DFT results

compound  method  nearest-neighbour C_ads–Rh_surf distance [Å]  nearest-neighbour O_ads–Rh_surf distance [Å]  longest intra-adsorbate C-C bond length [Å]  C–O bond length in the adsorbate [Å]
CH3C(O)CHCHCHCH/Rh(211) adsorption system  rev-vdW-DF2  2.03  2.03  1.50  1.32